First-principles data

[HSE] B3 MgS: calculated min. direct gap = 4.538 eV
[HSE06+D3] C4Br4S3 (space group P-1), at 1 GPa: calculated band-gap energy = 2.53 eV